- La2PdIn2 in C2/m: TASK calculated band-gap energy 0.0 eV